DFT results

formula, symmetry, system, theory, remark, result
CoNi3Si4, Pmc21, +2.4% (001) biaxial strain, GFN1-xTB (tight binding), doubtful: it relaxed to a cell whose proportions differ from the given one's by over 8%, "energy relative to the unstrained cell 6.148 meV/atom; mean in-plane stress, positive in tension 2.548 GPa"
T2-MgAl2C2, P-3m1, -2.4% (11-20) biaxial strain, PBEsol, -, "energy relative to the unstrained cell 13.26 meV/atom; mean in-plane stress, positive in tension -7.846 GPa"
Pb6SnSe7, I4/mmm, +1% uniaxial strain along [001], GFN1-xTB (tight binding), -, "energy relative to the unstrained cell 2.074 meV/atom; uniaxial stress, positive in tension 2.494 GPa"
Ge2N2O, Cmc21, -1% [001] uniaxial strain, MACE-MPA-0 (machine-learned potential), -, "energy relative to the unstrained cell 0.843 meV/atom; uniaxial stress, positive in tension -1.899 GPa"